When monoclinic AsNaTe₂ (#15) (reaction: release_Te) is calculated with the RPA on a reaction (on r2SCAN's orbitals), the ΔE_RPA for decomposition releasing Te(s) is 0.02 eV per Te atom.